{"formula": "IrNi2Pt8RuSi8", "sg": "Pm, No. 6", "xc": "PET-OMat-S (machine-learned potential)", "bulk modulus B [GPa]": 196}
{"formula": "CdZn4S2Se3", "sg": "Imm2", "xc": "DFT-PBEsol", "bulk modulus B [GPa]": 67}
{"formula": "AgCs3O", "sg": "P6_3/mmc, No. 194", "xc": "DFT-PBEsol", "bulk modulus B [GPa]": 8}
{"formula": "Ba2Ge6Te7Se", "sg": "Cm", "xc": "PET-OMat-S (machine-learned potential)", "bulk modulus B [GPa]": 21}
{"formula": "Cd2Hg5S2Te6Zn", "sg": "Cm, No. 8", "xc": "Stillinger-Weber (force field)", "bulk modulus B [GPa]": 48}
{"formula": "Co4FeMn3", "sg": "Pmm2, No. 25", "xc": "MEAM (force field)", "bulk modulus B [GPa]": 178}
{"formula": "Pd7Pt2", "sg": "P-31m, No. 162", "xc": "EAM (force field)", "bulk modulus B [GPa]": 215}
{"formula": "Ru6Ta2Ti3W", "sg": "Immm, No. 71", "xc": "PET-OMat-S (machine-learned potential)", "bulk modulus B [GPa]": 228}